First-principles data

[r²SCAN] monoclinic N₆ScZr₅ (C2/m), (010)-oriented surface, 14.5 Å film (remark: doubtful): density of states within about 0.2 eV of the Fermi level = 0.337 states/eV per atom
[DD-r²SCANH] hexagonal Ca₂IN (P6₃/mmc): theoretical widest gap near the Fermi level = 4.049 eV, theoretical gap between filled and empty levels = 4.049 eV
[PBEsol+DMFT] tetragonal SbSiV (P4/nmm), (100)-oriented surface, 8.8 Å film: largest lasting moment of a d shell in the paramagnet = 1.653 μB, largest instantaneous moment of a d shell = 2.470 μB
[r²SCAN] monoclinic AuCrMn₂N (P2), Au-site Ag (Ag_Au), 1 in 6: density of states within about 0.4 eV of the Fermi level = 0.386 states/eV per atom, spin polarisation near the Fermi level = 1.62 %, net spin moment of the cell = 0.162 μB, largest spin moment on one atom = 3.583 μB